Computed values

We ran PBEsol on HSE06 geometries on germanium at the nitrogen position (GeN) in wurtzite GaN (space group P6$_{3}$mc, #186) (charge 0, spin 1/2, about C1 symmetry, nucleus: Ga with 4 N at 1.92 to 1.95 Å, 5.01 Å from the atom with the most spin) (remark: the isotropic part lacks core polarization) and found that its ⁶⁹Ga isotropic hyperfine coupling is 26.5 MHz and its anisotropic part (A∥ − a$_{iso}$)/2 of the ⁶⁹Ga hyperfine interaction is 3.74 MHz.